First-principles data

The reaction O-[C4H12NSi]* + HfCpCl3 → O-Hf(C5H5)Cl2* + [C4H12NSi]Cl (HfCpCl3 = trichloro(cyclopentadienyl)hafnium) at a full inhibitor layer of bis(dimethylamino)dimethylsilane (bound by SiMe2(NMe2)2 + H* → SiC4H12N* + C2H7N; 2.1 per nm²) on amorphous SiO2 surface with an OH density of 4.1 nm⁻² (1.45 nm² supercell) was studied in r2SCAN+rVV10 (remark: one patch of a glass that a learned potential made; the slab has a lower form), where its Bader charge on the reacting O atom in the transition state equals -1.59 e, its Bader charge on the reacting Si atom in the transition state equals 2.98 e, its Bader charge on the reacting Hf atom in the transition state equals 2.43 e and its Bader charge on the reacting Cl atom in the transition state equals -0.70 e.